{"formula": "ordered W0.5Mo0.5Se3", "sg": "Pmma, no. 51", "case": "at 2 GPa", "xc": "GFN1-xTB (tight binding)", "remark": "doubtful: it relaxed to a cell whose proportions differ from the given one's by over 8%", "theoretical E_gap [eV]": 0.00}